Calculated properties

La2CoH6 (Fm-3m) by the RPA on the volume (on r2SCAN's orbitals) -> RPA equilibrium volume 10.78 Å^3/atom
Pd3Te4 (C2/m), (100) surface by r2SCAN+rVV10 -> vacuum work function 5.0 eV
orthorhombic Cd3TeS2 (#43) by HSE06 -> ΔHf -0.7 eV atom⁻¹
Y3ZnIn2 (P-3m1) by r²SCAN -> shear modulus 32 GPa, E-modulus 82 GPa
triclinic Sr2Se3 (#2) by diffusion Monte Carlo on cohesion (with LDA's fixed nodes, against r2SCAN+rVV10) -> cohesive energy correction ΔE_coh from diffusion quantum Monte Carlo -0.17 eV atom⁻¹
AgMgGaTe3 (Cc) by G0W0 with spin-orbit coupling -> calculated band-gap energy 1.7 eV
MnO2 (I4/m) by DFT (HSE06) -> bandgap of the HSE06 calculation used as input to G0W0 3.04 eV
orthorhombic MgRh2P (#62) by r²SCAN -> mean atomic volume 14 Å^3/atom
RbCoH3 (P63/mmc) by r²SCAN -> ΔHf -0.2 eV atom⁻¹
NaSnF5 (C2/c) by r²SCAN -> mean atomic volume 16 Å^3/atom
tetragonal AgAlSnTe4 (#82) by r²SCAN -> ΔHf -0.3 eV atom⁻¹
calcite-type ScBO3 (R-3c) by AFQMC on cohesion (with the RPA's size correction) -> atomisation energy per atom calculated with AFQMC 6.97 eV atom⁻¹, fraction of the cohesive energy due to electron correlation 27 %